DFT results

## glassy Ga$_2$O$_3$, O atom (neighbours Ga at 1.87 Å (which has 4 O), Ga at 1.88 Å (5 O), Ga at 1.89 Å (4 O); 2.4 Å from the defect) at an O vacancy (charge 0; the missing O was bonded to 4 Ga; nearest metals Ga at 1.5 Å, Ga at 1.8 Å, Ga at 2.3 Å, Ga at 2.3 Å and Ga at 3.4 Å), convolved with a 1 eV broadening function, energies calibrated on the observed peak of ZnO
r2SCAN with a full core hole results
remark: such values missed their lab check; a learned potential made the glass
onset of the O K-edge absorption (where the cross-section reaches 0.25 Mb): 532.98 eV
centroid of the O K-edge absorption (over 528 to 548 eV): 539.02 eV
peak energy of the O K-edge absorption (1st of 3 peaks): 534.4 eV
peak energy of the O K-edge absorption (2nd of 3 peaks): 536.5 eV
peak energy of the O K-edge absorption (3rd of 3 peaks): 544.3 eV

## amorphous In-Ga-Zn-O (In:Ga:Zn = 2:1:1), O atom (neighbours Zn at 1.90 Å (which has 4 O), Ga at 1.97 Å (5 O), In at 2.05 Å (6 O)), defect-free, melt-quenched sample 3, broadened by 1 eV, energy scale aligned to the experimental peak of ZnO
LAK with a full core hole on r2SCAN geometries results
remark: such values missed their lab check; a learned potential made the glass
onset of the O K-edge absorption (where the cross-section reaches 0.25 Mb): 531.45 eV
centroid of the O K-edge absorption (over 528 to 548 eV): 538.61 eV
peak energy of the O K-edge absorption (1st of 4 peaks): 533.7 eV
peak energy of the O K-edge absorption (2nd of 4 peaks): 537.8 eV
peak energy of the O K-edge absorption (3rd of 4 peaks): 539.6 eV
peak energy of the O K-edge absorption (4th of 4 peaks): 541.4 eV

## amorphous In-Ga-Zn-O (In:Ga:Zn = 1:3:6), O atom (neighbours Zn at 1.93 Å (which has 4 O), Zn at 2.02 Å (5 O), Zn at 2.05 Å (4 O), In at 2.12 Å (5 O)), defect-free, melt-quenched sample 3, broadened by 1 eV, energy scale aligned to the experimental peak of ZnO
LAK with a full core hole on r2SCAN geometries results
remark: such values missed their lab check; a learned potential made the glass
onset of the O K-edge absorption (where the cross-section reaches 0.25 Mb): 531.81 eV
centroid of the O K-edge absorption (over 528 to 548 eV): 538.71 eV
peak energy of the O K-edge absorption (1st of 3 peaks): 534.3 eV
peak energy of the O K-edge absorption (2nd of 3 peaks): 538.3 eV
peak energy of the O K-edge absorption (3rd of 3 peaks): 541.4 eV

## amorphous In-Ga-Zn-O (In:Ga:Zn = 5:1:3), O atom (neighbours In at 2.04 Å (which has 5 O), In at 2.04 Å (5 O), In at 2.13 Å (6 O); 2.35 Å from the defect) at an O vacancy (charge +2; the missing O was bonded to 3 In and 1 Zn; nearest metals In at 2.3 Å, In at 2.7 Å, Zn at 2.7 Å, In at 2.8 Å and In at 3.4 Å), convolved with a 1 eV broadening function, energies calibrated on the observed peak of ZnO
r2SCAN with a full core hole results
remark: such values missed their lab check; a learned potential made the glass; includes a lasting rearrangement of the glass
onset of the O K-edge absorption (where the cross-section reaches 0.25 Mb): 531.20 eV
centroid of the O K-edge absorption (over 528 to 548 eV): 538.59 eV
peak energy of the O K-edge absorption (1st of 3 peaks): 533.4 eV
peak energy of the O K-edge absorption (2nd of 3 peaks): 538.9 eV
peak energy of the O K-edge absorption (3rd of 3 peaks): 545.5 eV

## amorphous InGaZnO4, O atom (neighbours Zn at 1.94 Å (which has 4 O), In at 2.07 Å (6 O), In at 2.18 Å (6 O), In at 2.34 Å (6 O); 3.59 Å from the defect) at an O vacancy (charge +2; the missing O was bonded to 2 Ga and 1 Zn; nearest metals Zn at 1.9 Å, Ga at 2.1 Å, Ga at 2.7 Å, In at 3.6 Å and Ga at 3.8 Å), 1 eV broadening, energy scale calibrated to ZnO's measured peak
r2SCAN with half a core hole results
remark: such values missed their lab check; a learned potential made the glass; includes a lasting rearrangement of the glass
onset of the O K-edge absorption (where the cross-section reaches 0.25 Mb): 531.55 eV
centroid of the O K-edge absorption (over 528 to 548 eV): 538.80 eV
peak energy of the O K-edge absorption (1st of 3 peaks): 533.6 eV
peak energy of the O K-edge absorption (2nd of 3 peaks): 537.4 eV
peak energy of the O K-edge absorption (3rd of 3 peaks): 540.3 eV

## amorphous In-Ga-Zn oxide (In:Ga:Zn = 4:2:3), O atom (neighbours Ga at 1.86 Å (which has 4 O), In at 2.10 Å (6 O), In at 2.11 Å (6 O)), defect-free, quenched sample 3, rearranged to a lower form, 1 eV broadening, energy scale calibrated to ZnO's measured peak
r2SCAN with a full core hole results
remark: such values missed their lab check; a learned potential made the glass
onset of the O K-edge absorption (where the cross-section reaches 0.25 Mb): 531.66 eV
centroid of the O K-edge absorption (over 528 to 548 eV): 538.36 eV
peak energy of the O K-edge absorption (1st of 3 peaks): 533.5 eV
peak energy of the O K-edge absorption (2nd of 3 peaks): 537.1 eV
peak energy of the O K-edge absorption (3rd of 3 peaks): 538.9 eV

## amorphous In-Zn-O with In:Zn = 1:3, O atom (neighbours Zn at 1.99 Å (which has 4 O), Zn at 2.04 Å (5 O), Zn at 2.05 Å (5 O), In at 2.14 Å (5 O); 3.56 Å from the defect) at an O vacancy (charge 0; the missing O was bonded to 2 In and 2 Zn; nearest metals In at 1.7 Å, Zn at 2.3 Å, In at 2.5 Å, Zn at 2.6 Å and Zn at 3.1 Å), convolved with a 1 eV broadening function, energies calibrated on the observed peak of ZnO
r2SCAN with half a core hole results
remark: such values missed their lab check; a learned potential made the glass; it may ionize in a larger cell; includes a lasting rearrangement of the glass
onset of the O K-edge absorption (where the cross-section reaches 0.25 Mb): 531.20 eV
centroid of the O K-edge absorption (over 528 to 548 eV): 538.57 eV
peak energy of the O K-edge absorption (the only peak): 537.0 eV

## amorphous In-Ga-Zn-O (In:Ga:Zn = 10:1:1), O atom (neighbours In at 2.10 Å (which has 5 O), In at 2.18 Å (5 O), In at 2.18 Å (5 O), In at 2.52 Å (6 O)), defect-free, melt-quenched sample 3, broadened by 1 eV, energy scale aligned to the experimental peak of ZnO
LAK with a full core hole on r2SCAN geometries results
remark: such values missed their lab check; a learned potential made the glass
onset of the O K-edge absorption (where the cross-section reaches 0.25 Mb): 531.52 eV
centroid of the O K-edge absorption (over 528 to 548 eV): 538.36 eV
peak energy of the O K-edge absorption (1st of 3 peaks): 533.2 eV
peak energy of the O K-edge absorption (2nd of 3 peaks): 535.9 eV
peak energy of the O K-edge absorption (3rd of 3 peaks): 537.5 eV

## glassy In$_2$O$_3$, O atom (of those within 4 Å) whose 1s level changes most at an O vacancy (charge 0)
r2SCAN with half a core hole results
remark: such values missed their lab check; a learned potential made the glass; most sites may ionize in a larger cell; some sites aren't minima in HSE06; some sites include a lasting rearrangement of the glass
onset of the O K-edge absorption (where the cross-section reaches 0.25 Mb, with 1 eV broadening, calibrated to ZnO's measured peak, mean over 12 sites): 530.82 eV
onset of the O K-edge absorption (where the cross-section reaches 0.25 Mb, with 1 eV broadening, calibrated to ZnO's measured peak, lowest of 12 sites): 530.04 eV
onset of the O K-edge absorption (where the cross-section reaches 0.25 Mb, with 1 eV broadening, calibrated to ZnO's measured peak, highest of 12 sites): 531.25 eV
scatter (1σ) of the onset of the O K-edge absorption (over 12 sites): 0.34 eV
onset of the O K-edge absorption (where the cross-section reaches 0.25 Mb, with 1 eV broadening, calibrated to ZnO's measured peak, mean over the 5 sites where it's bonded to 3 In): 530.69 eV
onset of the O K-edge absorption (where the cross-section reaches 0.25 Mb, with 1 eV broadening, calibrated to ZnO's measured peak, mean over the 7 sites where it's bonded to 4 In): 530.92 eV

## amorphous In-Ga-Zn oxide (In:Ga:Zn = 5:1:6), O atom (neighbours In at 2.06 Å (which has 6 O), In at 2.07 Å (5 O), Zn at 2.25 Å (5 O), In at 2.27 Å (6 O)), defect-free, quenched sample 1, 1 eV broadening, energy scale calibrated to ZnO's measured peak
r2SCAN with a full core hole results
remark: such values missed their lab check; a learned potential made the glass
onset of the O K-edge absorption (where the cross-section reaches 0.25 Mb): 531.74 eV
centroid of the O K-edge absorption (over 528 to 548 eV): 538.21 eV
peak energy of the O K-edge absorption (1st of 3 peaks): 534.1 eV
peak energy of the O K-edge absorption (2nd of 3 peaks): 538.4 eV
peak energy of the O K-edge absorption (3rd of 3 peaks): 539.6 eV

## amorphous In-Ga-Zn oxide (In:Ga:Zn = 3:1:1), O atom (of those within 4 Å) whose 1s level changes most at an O vacancy (charge 0)
r2SCAN with half a core hole results
remark: such values missed their lab check; a learned potential made the glass; some sites may ionize in a larger cell; some sites include a lasting rearrangement of the glass
onset of the O K-edge absorption (where the cross-section reaches 0.25 Mb, with 1 eV broadening, calibrated to ZnO's measured peak, mean over 16 sites): 531.55 eV
onset of the O K-edge absorption (where the cross-section reaches 0.25 Mb, with 1 eV broadening, calibrated to ZnO's measured peak, lowest of 16 sites): 529.86 eV
onset of the O K-edge absorption (where the cross-section reaches 0.25 Mb, with 1 eV broadening, calibrated to ZnO's measured peak, highest of 16 sites): 532.36 eV
scatter (1σ) of the onset of the O K-edge absorption (over 16 sites): 0.65 eV
onset of the O K-edge absorption (where the cross-section reaches 0.25 Mb, with 1 eV broadening, calibrated to ZnO's measured peak, mean over the 3 sites where it's bonded to 3 In): 530.53 eV
onset of the O K-edge absorption (where the cross-section reaches 0.25 Mb, with 1 eV broadening, calibrated to ZnO's measured peak, mean over the 3 sites where it's bonded to 3 In and 1 Ga): 531.51 eV

## amorphous In-Ga-Zn oxide (In:Ga:Zn = 1:3:2), O atom (neighbours Ga at 1.95 Å (which has 5 O), Zn at 1.96 Å (4 O), Zn at 2.00 Å (4 O), In at 2.20 Å (5 O)), defect-free, quenched sample 3, 1 eV broadening, energy scale calibrated to ZnO's measured peak
LAK with a full core hole on r2SCAN geometries results
remark: such values missed their lab check; a learned potential made the glass
onset of the O K-edge absorption (where the cross-section reaches 0.25 Mb): 532.27 eV
centroid of the O K-edge absorption (over 528 to 548 eV): 538.70 eV
peak energy of the O K-edge absorption (1st of 3 peaks): 534.3 eV
peak energy of the O K-edge absorption (2nd of 3 peaks): 537.6 eV
peak energy of the O K-edge absorption (3rd of 3 peaks): 540.6 eV

## amorphous In-Ga-O with In:Ga = 1:1, O atom (neighbours Ga at 1.86 Å (which has 4 O), Ga at 1.90 Å (4 O), Ga at 1.92 Å (4 O); 2.61 Å from the defect) at an O vacancy (charge 0; the missing O was bonded to 2 In and 1 Ga; nearest metals In at 1.6 Å, In at 1.8 Å, Ga at 2.2 Å, Ga at 3.6 Å and Ga at 3.7 Å), convolved with a 1 eV broadening function, energies calibrated on the observed peak of ZnO
r2SCAN with a full core hole results
remark: such values missed their lab check; a learned potential made the glass
onset of the O K-edge absorption (where the cross-section reaches 0.25 Mb): 533.12 eV
centroid of the O K-edge absorption (over 528 to 548 eV): 538.49 eV
peak energy of the O K-edge absorption (1st of 2 peaks): 535.3 eV
peak energy of the O K-edge absorption (2nd of 2 peaks): 543.4 eV

## amorphous In-Ga-Zn-O (In:Ga:Zn = 1:1:2), O atom (neighbours Ga at 1.83 Å (which has 4 O), Ga at 1.84 Å (4 O), In at 2.21 Å (6 O)), defect-free, melt-quenched sample 1, broadened by 1 eV, energy scale aligned to the experimental peak of ZnO
r2SCAN with half a core hole results
remark: such values missed their lab check; a learned potential made the glass
onset of the O K-edge absorption (where the cross-section reaches 0.25 Mb): 532.57 eV
centroid of the O K-edge absorption (over 528 to 548 eV): 538.93 eV
peak energy of the O K-edge absorption (1st of 2 peaks): 535.9 eV
peak energy of the O K-edge absorption (2nd of 2 peaks): 539.5 eV

## amorphous In-Ga-Zn oxide (In:Ga:Zn = 1:2:1), O atom (neighbours Ga at 1.86 Å (which has 4 O), Zn at 1.99 Å (4 O), In at 2.24 Å (5 O)), defect-free, quenched sample 3, 1 eV broadening, energy scale calibrated to ZnO's measured peak
r2SCAN with half a core hole results
remark: such values missed their lab check; a learned potential made the glass
onset of the O K-edge absorption (where the cross-section reaches 0.25 Mb): 531.92 eV
centroid of the O K-edge absorption (over 528 to 548 eV): 538.36 eV
peak energy of the O K-edge absorption (1st of 3 peaks): 534.5 eV
peak energy of the O K-edge absorption (2nd of 3 peaks): 538.5 eV
peak energy of the O K-edge absorption (3rd of 3 peaks): 545.1 eV

## amorphous In-Ga-Zn-O (In:Ga:Zn = 1:1:4), O atom (neighbours Ga at 1.90 Å (which has 4 O), Zn at 1.94 Å (4 O), Zn at 1.98 Å (3 O), Zn at 2.06 Å (4 O); 3.45 Å from the defect) at an O vacancy (charge 0; the missing O was bonded to 4 Zn; nearest metals Zn at 1.5 Å, Zn at 1.8 Å, Zn at 1.9 Å, Zn at 2.8 Å and Zn at 3.3 Å), convolved with a 1 eV broadening function, energies calibrated on the observed peak of ZnO
r2SCAN with half a core hole results
remark: such values missed their lab check; a learned potential made the glass
onset of the O K-edge absorption (where the cross-section reaches 0.25 Mb): 532.27 eV
centroid of the O K-edge absorption (over 528 to 548 eV): 539.01 eV
peak energy of the O K-edge absorption (the only peak): 537.5 eV